According to hybrid DFT (HSE06), Cs2NaRhF6 (space group Fm-3m) has a theoretical band gap of 4.4 eV.